Relaxed structures from a DFT study of interstitial F at the 90° Shockley partial in Ge (Fd-3m)

They can include metastable forms and reference structures, such as a clean host or a free molecule. Learned potentials proposed many of the starting structures, and made any amorphous part.

The defect in the dipole's cell (FGe576, charge -3), relaxed in r2SCAN:
577
Lattice="19.6666 -19.7399 -0.006 21.9507 19.7399 -0.0039 0 0 16.0607" pbc="T T T"
Ge 17.185 -13.558 0.044
Ge 24.106 -13.557 0.032
Ge 19.497 -12.734 0.033
Ge 26.375 -12.69 0.024
Ge 12.458 -10.277 0.029
Ge 19.465 -10.272 -0.004
Ge 14.797 -9.444 0.002
Ge 7.801 -6.94 0.042
Ge 10.132 -6.03 0.041
Ge 10.123 -3.509 0.047
Ge 32.084 6.052 0.031
Ge 34.412 6.961 0.046
Ge 29.755 10.294 0.024
Ge 15.837 12.695 0.031
Ge 22.712 12.749 0.028
Ge 18.104 13.566 0.035
Ge 25.022 13.573 0.034
Ge 21.932 -16.852 0.081
Ge 17.286 -16.021 0.079
Ge 33.21 -3.038 0.085
Ge 5.278 -2.863 0.082
Ge 36.931 2.879 0.104
Ge 9.029 3.011 0.097
Ge 32.096 3.537 0.058
Ge 4.536 3.731 0.081
Ge 18.006 16.018 0.086
Ge 24.923 16.034 0.069
Ge 20.273 16.868 0.085
Ge 4.917 -0.402 0.2
Ge 39.617 -0.41 0.164
Ge 2.567 0.425 0.153
Ge 37.265 0.414 0.239
Ge 9.498 0.626 0.447
Ge 32.724 -0.682 0.457
Ge 30.375 -0.478 1.508
Ge 11.83 0.638 1.582
Ge 16.459 -0.409 1.815
Ge 23.399 -0.402 1.846
Ge 25.755 0.419 1.793
Ge 29.777 -10.233 1.943
Ge 32.087 -7.092 1.934
Ge 25.237 -6.981 1.949
Ge 27.537 -6.166 1.927
Ge 20.777 -3.697 1.916
Ge 27.63 -3.72 1.892
Ge 13.73 -3.627 1.917
Ge 29.938 -2.958 1.881
Ge 16.133 -2.859 1.913
Ge 23.109 -2.855 1.902
Ge 18.815 0.414 1.863
F 31.17 1.297 1.911
Ge 19.103 2.867 1.909
Ge 26.084 2.871 1.901
Ge 12.303 3.023 1.88
Ge 28.488 3.627 1.908
Ge 14.614 3.745 1.899
Ge 21.435 3.71 1.914
Ge 14.68 6.185 1.93
Ge 21.547 6.172 1.949
Ge 10.124 7.092 1.946
Ge 12.433 10.233 1.946
Ge 20.663 -13.559 2.045
Ge 15.997 -12.739 2.047
Ge 22.957 -12.728 2.035
Ge 15.974 -10.268 2.013
Ge 22.92 -10.273 1.996
Ge 11.288 -9.419 2.038
Ge 18.302 -9.449 2
Ge 25.213 -9.429 1.984
Ge 18.336 -6.984 1.964
Ge 11.302 -6.908 2.038
Ge 34.36 -6.251 2.041
Ge 20.665 -6.159 1.953
Ge 13.663 -6.111 1.971
Ge 28.549 6.113 1.958
Ge 7.851 6.248 2.041
Ge 30.91 6.915 2.034
Ge 16.98 6.994 1.951
Ge 23.877 6.999 1.955
Ge 17.002 9.439 1.986
Ge 30.921 9.425 2.032
Ge 23.91 9.464 1.992
Ge 19.292 10.285 1.996
Ge 26.239 10.285 2.002
Ge 19.253 12.741 2.037
Ge 26.213 12.758 2.036
Ge 21.545 13.574 2.042
Ge 18.476 -16.846 2.094
Ge 20.767 -16.016 2.082
Ge 13.676 -13.584 2.061
Ge 6.586 -6.139 2.053
Ge 34.305 -3.823 2.099
Ge 6.512 -3.665 2.078
Ge 36.526 -2.892 2.1
Ge 8.828 -2.758 2.087
Ge 33.382 2.762 2.095
Ge 5.68 2.896 2.097
Ge 35.692 3.684 2.094
Ge 7.908 3.817 2.093
Ge 21.439 16.031 2.084
Ge 23.729 16.862 2.085
Ge 1.456 -0.413 2.159
Ge 6.027 0.441 2.224
Ge 40.728 0.428 2.164
Ge 36.147 -0.445 2.266
Ge 8.406 -0.312 2.398
Ge 33.777 0.321 2.404
Ge 12.941 -0.299 3.649
Ge 29.152 0.287 3.594
Ge 26.805 -0.432 3.811
Ge 15.337 0.42 3.806
Ge 28.635 -7.026 3.935
Ge 30.951 -6.324 3.933
Ge 30.953 -3.924 3.89
Ge 17.282 -3.696 3.925
Ge 24.213 -3.697 3.913
Ge 19.643 -2.871 3.921
Ge 26.525 -2.877 3.886
Ge 12.568 -2.754 3.918
Ge 19.933 -0.415 3.873
Ge 22.28 0.429 3.864
Ge 29.622 2.728 3.915
Ge 15.672 2.867 3.899
Ge 22.569 2.884 3.918
Ge 17.988 3.696 3.921
Ge 24.928 3.707 3.913
Ge 11.255 3.915 3.909
Ge 11.263 6.317 3.943
Ge 13.577 7.028 3.941
Ge 24.106 -13.558 4.047
Ge 19.495 -12.736 4.048
Ge 26.375 -12.692 4.038
Ge 12.453 -10.285 4.045
Ge 19.462 -10.275 4.012
Ge 26.341 -10.258 3.995
Ge 14.793 -9.448 4.017
Ge 21.773 -9.447 4
Ge 28.632 -9.445 3.952
Ge 14.824 -6.965 3.982
Ge 21.802 -6.988 3.965
Ge 17.177 -6.162 3.968
Ge 24.111 -6.152 3.952
Ge 18.095 6.154 3.954
Ge 25.035 6.175 3.957
Ge 20.405 6.996 3.962
Ge 27.388 6.976 3.968
Ge 13.579 9.447 3.956
Ge 20.437 9.456 3.998
Ge 27.416 9.46 4.005
Ge 15.87 10.259 4
Ge 22.747 10.287 4.005
Ge 29.756 10.294 4.037
Ge 15.837 12.692 4.047
Ge 22.712 12.749 4.043
Ge 25.022 13.573 4.049
Ge 21.932 -16.852 4.096
Ge 17.286 -16.021 4.097
Ge 17.184 -13.56 4.058
Ge 7.801 -6.94 4.056
Ge 10.132 -6.03 4.055
Ge 10.123 -3.509 4.062
Ge 33.169 -3.013 4.116
Ge 5.278 -2.863 4.097
Ge 36.931 2.879 4.106
Ge 9.03 3.011 4.111
Ge 32.07 3.501 4.065
Ge 4.536 3.73 4.096
Ge 32.074 6.028 4.055
Ge 34.403 6.95 4.057
Ge 18.103 13.566 4.052
Ge 18.005 16.019 4.103
Ge 24.923 16.034 4.084
Ge 20.272 16.868 4.102
Ge 4.918 -0.402 4.215
Ge 39.613 -0.41 4.181
Ge 2.568 0.424 4.168
Ge 37.259 0.416 4.244
Ge 32.702 -0.627 4.503
Ge 9.499 0.626 4.462
Ge 30.315 -0.656 5.483
Ge 11.831 0.638 5.595
Ge 16.459 -0.409 5.831
Ge 25.714 0.432 5.823
Ge 27.532 -6.185 5.94
Ge 20.774 -3.698 5.933
Ge 27.593 -3.746 5.899
Ge 13.73 -3.627 5.933
Ge 29.907 -3.038 5.877
Ge 16.133 -2.859 5.928
Ge 23.105 -2.856 5.919
Ge 23.373 -0.4 5.878
Ge 18.814 0.414 5.88
Ge 19.102 2.867 5.925
Ge 26.071 2.879 5.921
Ge 12.303 3.023 5.895
Ge 14.614 3.745 5.913
Ge 21.433 3.71 5.93
Ge 28.472 3.653 5.908
Ge 14.68 6.185 5.945
Ge 15.97 -10.273 6.028
Ge 22.918 -10.275 6.011
Ge 29.777 -10.233 5.957
Ge 18.299 -9.453 6.015
Ge 25.21 -9.434 5.999
Ge 32.089 -7.096 5.951
Ge 18.333 -6.987 5.98
Ge 25.231 -6.989 5.962
Ge 20.663 -6.161 5.969
Ge 13.663 -6.111 5.986
Ge 28.539 6.132 5.979
Ge 21.547 6.172 5.964
Ge 30.903 6.919 6.046
Ge 16.98 6.994 5.967
Ge 23.877 7 5.969
Ge 10.124 7.092 5.961
Ge 17.002 9.438 6.002
Ge 30.92 9.43 6.046
Ge 23.91 9.465 6.007
Ge 12.435 10.23 5.963
Ge 19.292 10.285 6.011
Ge 26.239 10.285 6.017
Ge 18.478 -16.846 6.109
Ge 20.768 -16.016 6.098
Ge 13.667 -13.589 6.074
Ge 20.663 -13.56 6.06
Ge 15.993 -12.746 6.061
Ge 22.956 -12.73 6.05
Ge 11.287 -9.418 6.052
Ge 11.302 -6.908 6.053
Ge 34.359 -6.246 6.052
Ge 6.587 -6.139 6.067
Ge 34.299 -3.814 6.108
Ge 6.513 -3.665 6.093
Ge 36.52 -2.885 6.114
Ge 8.829 -2.758 6.101
Ge 33.375 2.777 6.11
Ge 5.681 2.896 6.112
Ge 35.696 3.675 6.102
Ge 7.909 3.817 6.108
Ge 7.852 6.248 6.056
Ge 19.253 12.74 6.052
Ge 26.213 12.758 6.05
Ge 21.545 13.574 6.057
Ge 21.44 16.031 6.099
Ge 23.73 16.863 6.1
Ge 1.456 -0.413 6.173
Ge 6.03 0.442 6.238
Ge 40.729 0.429 6.178
Ge 36.144 -0.432 6.277
Ge 8.407 -0.312 6.413
Ge 33.76 0.33 6.453
Ge 29.281 0.32 7.583
Ge 12.94 -0.299 7.664
Ge 26.88 -0.411 7.775
Ge 15.336 0.421 7.822
Ge 30.949 -6.325 7.948
Ge 30.951 -3.923 7.91
Ge 17.28 -3.696 7.942
Ge 24.223 -3.685 7.927
Ge 19.64 -2.871 7.939
Ge 26.542 -2.859 7.898
Ge 12.567 -2.754 7.933
Ge 19.923 -0.415 7.896
Ge 22.265 0.431 7.891
Ge 29.64 2.775 7.904
Ge 15.671 2.867 7.915
Ge 22.563 2.886 7.936
Ge 17.987 3.695 7.936
Ge 24.922 3.712 7.932
Ge 11.255 3.914 7.924
Ge 19.463 -10.273 8.027
Ge 26.341 -10.259 8.01
Ge 14.793 -9.448 8.032
Ge 21.775 -9.444 8.015
Ge 28.632 -9.448 7.968
Ge 14.823 -6.964 7.997
Ge 21.807 -6.984 7.98
Ge 28.633 -7.029 7.951
Ge 17.177 -6.163 7.984
Ge 24.118 -6.144 7.966
Ge 18.096 6.152 7.968
Ge 25.03 6.179 7.975
Ge 11.263 6.317 7.958
Ge 13.578 7.026 7.958
Ge 20.404 6.996 7.976
Ge 27.382 6.985 7.988
Ge 13.581 9.445 7.973
Ge 20.437 9.456 8.013
Ge 27.414 9.467 8.024
Ge 15.87 10.262 8.013
Ge 22.747 10.287 8.02
Ge 21.933 -16.852 8.111
Ge 17.284 -16.02 8.109
Ge 17.184 -13.559 8.073
Ge 24.106 -13.558 8.063
Ge 19.496 -12.735 8.063
Ge 26.375 -12.692 8.054
Ge 12.453 -10.282 8.059
Ge 7.801 -6.939 8.071
Ge 10.132 -6.03 8.071
Ge 10.123 -3.509 8.078
Ge 33.171 -3.018 8.131
Ge 5.28 -2.863 8.111
Ge 36.927 2.878 8.124
Ge 9.03 3.011 8.127
Ge 32.085 3.523 8.085
Ge 4.537 3.73 8.111
Ge 32.074 6.047 8.068
Ge 34.406 6.953 8.073
Ge 29.755 10.296 8.053
Ge 15.836 12.697 8.059
Ge 22.713 12.749 8.058
Ge 18.103 13.569 8.066
Ge 25.023 13.574 8.063
Ge 18.003 16.023 8.116
Ge 24.925 16.034 8.098
Ge 20.272 16.868 8.115
Ge 4.92 -0.402 8.229
Ge 39.613 -0.41 8.192
Ge 2.571 0.425 8.181
Ge 37.257 0.416 8.261
Ge 32.718 -0.637 8.548
Ge 9.498 0.626 8.479
Ge 30.344 -0.653 9.518
Ge 11.83 0.638 9.611
Ge 16.453 -0.409 9.849
Ge 25.767 0.425 9.812
Ge 20.778 -3.697 9.947
Ge 27.594 -3.741 9.915
Ge 13.729 -3.627 9.948
Ge 29.908 -3.036 9.896
Ge 16.132 -2.859 9.945
Ge 23.112 -2.854 9.933
Ge 23.405 -0.401 9.878
Ge 18.807 0.415 9.9
Ge 19.099 2.868 9.942
Ge 26.078 2.876 9.928
Ge 12.302 3.023 9.911
Ge 28.482 3.639 9.928
Ge 14.613 3.745 9.93
Ge 21.429 3.712 9.947
Ge 15.971 -10.272 10.044
Ge 22.919 -10.274 10.026
Ge 29.777 -10.234 9.974
Ge 18.301 -9.452 10.03
Ge 25.211 -9.432 10.014
Ge 32.088 -7.094 9.967
Ge 18.335 -6.986 9.994
Ge 25.232 -6.986 9.978
Ge 20.666 -6.159 9.984
Ge 27.534 -6.182 9.955
Ge 13.663 -6.111 10.002
Ge 28.545 6.126 9.986
Ge 14.68 6.184 9.962
Ge 21.544 6.174 9.981
Ge 16.98 6.993 9.98
Ge 23.873 7.003 9.987
Ge 10.124 7.091 9.976
Ge 17.003 9.436 10.014
Ge 23.909 9.468 10.024
Ge 12.434 10.231 9.978
Ge 19.293 10.285 10.025
Ge 26.236 10.292 10.033
Ge 18.477 -16.846 10.123
Ge 20.768 -16.015 10.112
Ge 13.668 -13.586 10.091
Ge 20.663 -13.559 10.075
Ge 15.995 -12.745 10.077
Ge 22.957 -12.729 10.065
Ge 11.288 -9.418 10.068
Ge 11.302 -6.907 10.069
Ge 34.36 -6.248 10.068
Ge 6.586 -6.137 10.083
Ge 34.298 -3.816 10.127
Ge 6.512 -3.664 10.108
Ge 36.521 -2.886 10.13
Ge 8.828 -2.757 10.117
Ge 33.379 2.776 10.132
Ge 5.681 2.896 10.127
Ge 35.698 3.678 10.121
Ge 7.909 3.817 10.123
Ge 7.851 6.248 10.072
Ge 30.906 6.921 10.066
Ge 30.92 9.432 10.062
Ge 19.255 12.741 10.066
Ge 26.211 12.763 10.067
Ge 21.546 13.574 10.072
Ge 21.442 16.03 10.112
Ge 23.732 16.862 10.113
Ge 1.458 -0.413 10.185
Ge 40.733 0.43 10.188
Ge 36.157 -0.432 10.298
Ge 6.028 0.442 10.254
Ge 8.405 -0.312 10.43
Ge 33.777 0.332 10.487
Ge 29.287 0.321 11.61
Ge 12.937 -0.299 11.681
Ge 26.888 -0.41 11.795
Ge 15.332 0.42 11.838
Ge 30.955 -3.919 11.932
Ge 24.227 -3.682 11.943
Ge 26.547 -2.858 11.918
Ge 12.566 -2.754 11.949
Ge 19.936 -0.415 11.904
Ge 22.286 0.43 11.894
Ge 29.646 2.776 11.929
Ge 15.67 2.867 11.931
Ge 22.568 2.886 11.947
Ge 24.927 3.71 11.943
Ge 11.254 3.914 11.941
Ge 19.465 -10.272 12.042
Ge 26.341 -10.257 12.025
Ge 14.795 -9.447 12.048
Ge 21.777 -9.443 12.03
Ge 28.632 -9.445 11.983
Ge 14.825 -6.963 12.012
Ge 21.809 -6.982 11.995
Ge 28.634 -7.025 11.968
Ge 30.949 -6.321 11.963
Ge 17.179 -6.161 11.999
Ge 24.12 -6.142 11.982
Ge 17.283 -3.695 11.956
Ge 19.645 -2.87 11.953
Ge 17.986 3.697 11.952
Ge 18.094 6.155 11.985
Ge 25.032 6.177 11.987
Ge 11.263 6.317 11.974
Ge 13.576 7.028 11.973
Ge 20.403 6.997 11.993
Ge 27.384 6.984 11.996
Ge 13.579 9.448 11.989
Ge 20.436 9.456 12.028
Ge 27.414 9.466 12.033
Ge 15.872 10.256 12.025
Ge 22.746 10.288 12.037
Ge 21.932 -16.852 12.126
Ge 17.288 -16.018 12.124
Ge 17.186 -13.557 12.089
Ge 24.106 -13.557 12.078
Ge 19.498 -12.733 12.078
Ge 26.375 -12.691 12.069
Ge 12.455 -10.281 12.076
Ge 7.8 -6.937 12.086
Ge 10.132 -6.029 12.086
Ge 10.122 -3.509 12.093
Ge 5.278 -2.863 12.127
Ge 36.933 2.88 12.141
Ge 9.029 3.012 12.142
Ge 32.092 3.523 12.108
Ge 4.536 3.73 12.126
Ge 32.077 6.048 12.086
Ge 34.408 6.954 12.092
Ge 29.754 10.299 12.067
Ge 15.841 12.687 12.07
Ge 22.712 12.75 12.074
Ge 18.105 13.566 12.079
Ge 25.022 13.574 12.08
Ge 18.009 16.02 12.13
Ge 24.923 16.035 12.115
Ge 20.277 16.867 12.128
Ge 33.177 -3.019 12.151
Ge 4.917 -0.402 12.245
Ge 39.625 -0.41 12.203
Ge 2.567 0.425 12.197
Ge 37.278 0.419 12.275
Ge 9.495 0.627 12.495
Ge 32.733 -0.636 12.574
Ge 30.355 -0.648 13.545
Ge 11.827 0.637 13.628
Ge 25.766 0.428 13.831
Ge 27.601 -3.736 13.935
Ge 29.917 -3.03 13.921
Ge 16.458 -0.408 13.86
Ge 23.407 -0.4 13.892
Ge 18.815 0.415 13.909
Ge 26.08 2.879 13.941
Ge 12.302 3.022 13.926
Ge 14.613 3.745 13.945
Ge 28.479 3.653 13.946
Ge 22.92 -10.273 14.042
Ge 29.777 -10.232 13.99
Ge 18.302 -9.45 14.046
Ge 25.212 -9.43 14.029
Ge 32.085 -7.087 13.986
Ge 18.336 -6.985 14.01
Ge 25.235 -6.984 13.994
Ge 20.667 -6.158 14
Ge 27.536 -6.178 13.972
Ge 13.664 -6.11 14.017
Ge 20.781 -3.696 13.963
Ge 13.73 -3.626 13.963
Ge 16.133 -2.858 13.958
Ge 23.116 -2.853 13.95
Ge 19.103 2.868 13.955
Ge 21.434 3.71 13.96
Ge 28.544 6.134 13.995
Ge 14.68 6.184 13.977
Ge 21.547 6.172 13.995
Ge 16.979 6.995 13.997
Ge 23.877 6.999 14.002
Ge 10.124 7.093 13.992
Ge 17.002 9.439 14.032
Ge 23.91 9.464 14.038
Ge 12.432 10.236 13.995
Ge 19.292 10.285 14.041
Ge 26.239 10.285 14.049
Ge 18.478 -16.846 14.139
Ge 20.768 -16.016 14.127
Ge 13.672 -13.586 14.108
Ge 20.663 -13.559 14.09
Ge 15.996 -12.743 14.092
Ge 22.957 -12.728 14.081
Ge 15.972 -10.271 14.059
Ge 11.289 -9.416 14.083
Ge 11.303 -6.906 14.084
Ge 34.365 -6.262 14.075
Ge 6.586 -6.139 14.099
Ge 34.316 -3.838 14.131
Ge 6.512 -3.665 14.124
Ge 36.529 -2.889 14.14
Ge 8.827 -2.758 14.132
Ge 5.679 2.896 14.143
Ge 35.703 3.677 14.139
Ge 7.908 3.818 14.139
Ge 7.851 6.249 14.088
Ge 30.905 6.929 14.08
Ge 30.92 9.436 14.075
Ge 19.253 12.74 14.082
Ge 26.213 12.758 14.082
Ge 21.545 13.574 14.088
Ge 21.44 16.031 14.129
Ge 23.73 16.863 14.13
Ge 1.456 -0.413 14.203
Ge 40.729 0.429 14.208
Ge 33.387 2.772 14.153
Ge 36.175 -0.433 14.301
Ge 6.026 0.442 14.27
Ge 8.403 -0.313 14.445
Ge 33.809 0.326 14.503
Ge 29.269 0.349 15.603
Ge 12.94 -0.299 15.695
Ge 26.886 -0.407 15.815
Ge 26.553 -2.856 15.94
Ge 19.934 -0.414 15.917
Ge 15.337 0.42 15.852
Ge 22.282 0.429 15.908
Ge 29.655 2.792 15.935
Ge 15.672 2.867 15.945
Ge 26.342 -10.256 16.041
Ge 21.777 -9.443 16.045
Ge 28.632 -9.442 15.999
Ge 14.826 -6.961 16.027
Ge 21.81 -6.982 16.011
Ge 28.635 -7.021 15.985
Ge 30.945 -6.303 15.982
Ge 17.179 -6.16 16.013
Ge 24.121 -6.141 15.998
Ge 30.964 -3.898 15.963
Ge 17.283 -3.694 15.97
Ge 24.232 -3.682 15.961
Ge 19.644 -2.87 15.966
Ge 12.567 -2.754 15.964
Ge 22.57 2.884 15.963
Ge 17.988 3.696 15.966
Ge 24.931 3.705 15.962
Ge 11.254 3.914 15.955
Ge 18.095 6.154 15.999
Ge 25.035 6.173 16.004
Ge 11.263 6.317 15.989
Ge 13.577 7.028 15.987
Ge 20.405 6.996 16.007
Ge 27.389 6.974 16.017
Ge 13.579 9.447 16.002
Ge 20.436 9.456 16.044
Ge 15.87 10.261 16.045
Ge 27.416 9.458 16.052
Ge 22.747 10.286 16.051
